GaTlSeTe in Fmmm, No. 69 was studied in PBE, where its formation enthalpy equals -0.5 eV/atom.
SiGe5N8 in Cc (-0.8% biaxial strain in the (001) plane) was studied in PBEsol, where its longest center-to-vertex distance in the Si coordination polyhedron equals 1.748 Å and its lattice strain perpendicular to the (001) planes equals 0.523 %.